Simulation summary

- diffusion of the Al self-interstitial along the coincidence interface of NiAl(110) with Si-terminated 3C-SiC(111), matched at 10:14 surface cells, rotated by 10.9°, SiC strained by 1.4% and -0.6%: DFT (r2SCAN) (remark: this method missed its lab check; an idealized interface; the defect's lowest form includes an antisite, and might come apart; a path might leave an antisite behind) migration barrier along [1-10] 1.42 eV